Calculated properties

At the DFT (r2SCAN) level, Sn₄AlNi₃La₂ (space group No. 115) shows a colour CIELAB (L*) of 74, a colour CIELAB (a*) of 1, a colour CIELAB (b*) of 1 and a colour CIELAB (C*) of 1.
At the DFT (r2SCAN) level, Mo₃Nb (space group No. 123) shows a resistivity times mean free path along worst axis of 8.24 ×10⁻¹⁶ Ω m².